Task: estimate the r2SCAN+rVV10//rev-vdW-DF2 result for SiBrCl on Si-terminated tetragonal MoSi₂(112) (remark: the same calculation in rev-vdW-DF2 missed its lab check).
Answer: formation energy with HCl(g), SiH₄(g), HBr(g) and H₂(g) as reference species -2.46 eV